At the optB88-vdW//rev-vdW-DF2 level, the AlH(CH3)2 adsorbate on the Al/Ir-terminated IrAl(110) facet (remark: the same calculation in rev-vdW-DF2 missed its lab check; a bond is so stretched that an adsorbate may be little more than its pieces) shows a ΔE_ads (negative for stable adsorption) of -2.78 eV and a formation energy relative to Al(s), CH4(g) and H2(g) of -1.17 eV.
At the DFT (r2SCAN) level, an O atom (bonded to 2 In and 2 Ga; 3.94 Å from the defect) at interstitial H (charge -1; as H on metal; nearest metals Ga at 1.6 Å, Ga at 2.4 Å, In at 2.4 Å, Zn at 2.5 Å and Zn at 3.2 Å) in amorphous InGaZnO_x (In/Ga/Zn molar ratio 1/1/2) (remark: such values missed their lab check; a learned potential made the glass; usually not the lowest form at this charge) shows a ¹⁷O QCC (C_Q) of 1.51 MHz and a η (EFG) of 0.51.